DFT results

| compound | system | theory | remark | Bader charge on C in the ground state [e] | atoms-in-molecules (AIM) charge on C with the core vacancy present and its charge counted [e] | adsorbate Bader electron gain in the core-hole state (overstates charge transfer) |
|---|---|---|---|---|---|---|
| hydroxylated m-HfO2(-111) surface with terminal OH, bridging OH and H2O coverages of 2.3, 2.3 and 2.3 nm⁻² | C atom (bonded to O and 2 C) of intact adsorbed hexafluoroacetylacetone (enol), coverage 0.76 × 10¹⁴ cm⁻² | r2SCAN on r2SCAN+rVV10 geometries | at best metastable, as a reacted form is lower; a bond of the surface opens | 0.85 | -0.32 | 0.24 |